First-principles data

Crystal & Space group & Functional & Remark & Enthalpy of mixing ΔH$_{mix}$ from the P-62m end members ScTiPt and YTiPt [meV per atom] \\
\hline
YSc2Ti3Pt3 & Amm2 & HSE06 & doubtful: it includes the strain energy of another functional's geometry & 5.074 \\
Y$_2$ScTi$_3$Pt$_3$ & Amm2 & HSE06 & doubtful: it includes the strain energy of another functional's geometry & 4.217 \\